formula & symmetry & functional & result \\
\hline
Na4Sb3AsSe8 & R-3m & r²SCAN+rVV10 & As NQCC (absolute value) 3.82 MHz; highest NQR transition frequency for As 1.91 MHz \\
Ba8Y4Cu12O27 & C2/m & DFT (r2SCAN) & net magnetization 0.003 T; spin polarization at the Fermi level -4 % \\
LaSbSe & Imm2 & r²SCAN+rVV10 & DOS at E_F 0.056 per eV per atom \\
Zn2Mn(AsO4)2 & P-1 & r²SCAN+U & energy above the ground-state hull 9 meV/atom; density 4.77 g cm⁻³ \\
Cs2Y2SeS3 & P3m1 & r²SCAN+rVV10 & occupied S 3p band center relative to the valence band maximum -1.70 eV \\
PdPtBi4 & P4/mmm & r²SCAN+rVV10 & orbital-resolved DOS at E_F for Pd 4d (eV⁻¹ per Pd atom) 0.19; orbital-resolved DOS at E_F for Pt 5d (eV⁻¹ per Pt atom) 0.21; orbital-resolved DOS at E_F for Bi 6s (eV⁻¹ per Bi atom) 0.048; orbital-resolved DOS at E_F for Bi 6p (eV⁻¹ per Bi atom) 0.31 \\
Tl2PbHfSe4 & C2/c & r²SCAN+rVV10 & linear pressure coefficient of E_g -63.0 meV/GPa; computed ∂E_g/∂(ln V) 2.76 eV; computed change in the smallest direct energy gap per unit volumetric strain 2.47 eV; bulk modulus under hydrostatic loading 43.8 GPa \\
Hf8C3N4 & C2/m & DFT (r2SCAN) & orbital-resolved DOS at E_F for Hf 5d (eV⁻¹ per Hf atom) 0.26; orbital-resolved DOS at E_F for C 2p (eV⁻¹ per C atom) 0.086; orbital-resolved DOS at E_F for N 2p (eV⁻¹ per N atom) 0.060 \\